HISS run on Cs2Tl3Cl5 [C2/m], (100) surface, 6.7 Å film finished: theoretical band gap E_g = 4.53 eV
DFT-PBEsol run on Cu₃NiPt₂ [C2/m], (110) surface plane, film thickness 10.1 Å finished: theoretical band gap E_g = 0.00 eV
DFT-PBEsol run on Ag2CuAl [P4mm], (110) surface, 4.3 Å film finished: theoretical band gap E_g = 0.00 eV
DFT (LDA) run on NaGeSb [P6₃mc], (10-10) surface plane, film thickness 13.9 Å finished: theoretical band gap E_g = 0.00 eV